Simulation summary

Q: What does HSE06 ΔSCF give for an O atom (bonded to 2 Si at 1.60 to 1.68 Å with an angle of 154°; 2.5 Å from the defect's centre; 0.3 Å into the amorphous SiO2 from the interface) at a regular Si-Si bond with added F (charge -1; 1.2 Å into the Si from the interface) in a stack of model of the nitrided Si(001)–SiO2 interface (remark: atoms' shifts narrowly missed their lab check; one small model of the interface; atoms move off their sites)?
A: The core-level O 1s binding-energy shift (relative to the same atom without the defect) is -0.81 eV.

Q: What does r²SCAN+rVV10//rev-vdW-DF2 give for Al(CH3CH(CH2)CH3)3 adsorbed on Al-terminated θ-CuAl2(001) (remark: the same calculation in rev-vdW-DF2 missed its lab check on binding energies; some starts fell apart, so it may be short-lived)?
A: The harmonic free energy of adsorption at 10 Pa (200 °C) is 0.07 eV, the harmonic free energy of adsorption at 10 Pa (300 °C) is 0.36 eV and the harmonic free energy of adsorption at 10 Pa (400 °C) is 0.66 eV.

Q: What does PBEsol on rescaled r²SCAN geometries give for a free-standing 0.41 nm thick (010) film of orthorhombic TiSi2 (titanium disilicide) (Fddd) (slab of 6 atomic planes at 300 K, two silicon-terminated surfaces, each cut 0.72 Å above the next titanium plane, current flow parallel to [10-1], indexed with a shortest and c longest) (remark: not checked against measurements; partly reconstructed from the ideal cut; very sensitive to the Fermi level)?
A: The ballistic conductance per width (Fermi level shifted by -0.2 eV) is 2.36 G₀/nm, the ballistic conductance per width (Fermi level shifted by -0.1 eV) is 2.18 G₀/nm, the ballistic conductance per width (Fermi level shifted by +0.1 eV) is 0.982 G₀/nm and the ballistic conductance per width (Fermi level shifted by +0.2 eV) is 1.15 G₀/nm.

Q: What does B2GP-PLYP-D3(BJ)//ωB97X-D3(BJ) give for the gas-phase dissociation ZrCpH2 → ZrH2 + Cp (remark: not checked against measurements)?
A: The bond dissociation energy at 0 K is 4.86 eV.